orthorhombic ZrCo2Ge (space group Immm, orthorhombic) by PBEsol+DMFT -> theoretical band gap 0.00 eV